CuIn3As2Se2 (P-4m2), interstitial In / the study of a defect (r2SCAN+rVV10, against HSE06's band edges) / mid-gap defect formation energy in the most favourable chemical-potential limit: 1.99 eV / interstitial formation energy at mid-gap (elemental reference): 1.52 eV
CaMoN2 (P6_3/mmc) / DFT (r2SCAN) / net spin moment: 0.0 Bohr magnetons per atom
MnCoAl2(110) surface (P4/mmm) / DFT (r2SCAN) / molecular N2 adsorption energy (DFT, r2SCAN): -0.24 eV
Lu7CoW8O32 (C2) / r2SCAN+U / net spin moment: 0.0 Bohr magnetons per atom
ZrSnO4 (Cmmm) / r2SCAN, of the electrons alone, at long wavelengths / optical refractive index: 2.078 / n_max − n_min: 0.148
Au7CdAl2 (P2_1) / DFT (r2SCAN) / calculated bandgap energy: 0.0 eV
CuHf7Zr8O32 (I-42m) / hybrid DFT (HSE06) / calculated bandgap energy: 2.1 eV
Ca4LaO(BO3)3 (Cm), site: Ca1 / a calculation of Eu²⁺'s light (r2SCAN+U ΔSCF and a learned potential's force constants) / full width at half maximum of Eu2+ emission (300 K): 545 meV
La2I3Cl3 (Cm) / hybrid DFT (HSE06) / calculated minimum direct band gap: 3.28 eV / calculated band gap with SOC: 2.95 eV
CaZr63 (Im-3m) / DFT (r2SCAN) / V/N: 23 Å³/atom
UV2O6 (P-31m) / DFT (r2SCAN) / ρ: 7.01 g cm⁻³ / E_compound − E_competing phases: 1 meV/atom / cohesive energy: 6.55 eV/atom
LaBiOS2 (P4/nmm) / r2SCAN+D4 / ρ: 6.23 g cm⁻³ / E_compound − E_competing phases: -4 meV/atom
NiWO4 (P2/c), (010) surface, slab: large / DFT (r2SCAN) / E_ads of H2O (r2SCAN): -0.28 eV / E_ads of NH3 (r2SCAN): -1.24 eV / adsorption energy of H2O relative to that of NH3 at the r²SCAN level: 0.96 eV
Hf4C3O (Cmmm) / DFT (r2SCAN) / formation energy from the elements: -1.5 eV/atom
ScMn2Al5(101) surface (I4/mmm) / DFT (r2SCAN) / specific surface energy: 1.6 J/m^2
ThMn2Co3(11-20) surface (P6/mmm) / DFT (r2SCAN) / specific surface energy: 1.8 J/m^2
BiScSe3 (P2_1/m) / r2SCAN+rVV10 / shallow-acceptor binding energy (hydrogenic effective-mass model): 13.4 meV / effective acceptor Bohr radius a_A: 18.5 Å / shallow-donor binding energy in the hydrogenic effective-mass approximation: 15.8 meV / a_B* of a hydrogen-like donor: 16.1 Å / static dielectric constant for point-charge screening: 28.5
BiCu8In7Se8S8(100) surface (C2) / DFT (r2SCAN) / specific surface energy: 0.4 J/m^2
Ga3(BN4O12)(NO2)4(NO3)12 (I-4) / HSE06+D3 / net spin moment: 0.0 Bohr magnetons per atom
Sc16Cu32Ga15As (Im-3m) / DFT (r2SCAN) / ρ: 6.97 g cm⁻³ / E_compound − E_competing phases: 48 meV/atom / cohesive energy: 4.06 eV/atom / DOS(E_F): 0.32 per eV per atom
MgSnAsP (I2_12_12_1) / DD-RSH-CAM with spin-orbit coupling / calculated bandgap energy: 1.8 eV
CoRu2B2(111) surface (P4/mbm) / DFT (r2SCAN) / specific surface energy: 2.5 J/m^2
strontium zinc oxide (SrZnO2) (Pnma), (001) surface plane / r2SCAN+rVV10 / IE (semilocal DFT): 5.67 eV / depth of the conduction band minimum below the vacuum level in semilocal DFT: 2.90 eV
Mg15ZnGa8P8N32 (P1) / r2SCANh / calculated bandgap energy: 3.9 eV
TmBiTe3 (R3m) / r2SCAN+U+rVV10 / area-normalized exfoliation energy: 22.5 meV/Å² / E_exf (no vdW term): 8 meV/Å²
magnesium heptaboride (MgB7) (Imma), iron at the boron position / the study of a defect (r2SCAN, against HSE06's band edges) / mid-gap defect formation energy in the most favourable chemical-potential limit: 3.51 eV
LaPd5 (P6/mmm) / DFT (r2SCAN) / shear modulus: 47 GPa / Young's modulus: 126 GPa
Cd(SeH)Br (P6_3mc) / r2SCAN+rVV10 / bulk modulus B_0: 24 GPa
BiCuP2Se6 (R-3) / r2SCAN+rVV10 / ρ: 5.33 g cm⁻³ / E_compound − E_competing phases: 5 meV/atom / cohesive energy: 3.22 eV/atom
I-copper tungsten selenide / r2SCAN+rVV10 / bulk modulus B_0: 29 GPa
osmium disilicide (OsSi2) (Cmce) / r2SCAN+rVV10 / lowest energy change on exchanging the positions of two dissimilar atoms: 4.32 eV
CaZn11 (I41/amd) / DFT-PBEsol / ρ: 6.89 g cm⁻³ / E_compound − E_competing phases: -4 meV/atom / DOS(E_F): 0.18 per eV per atom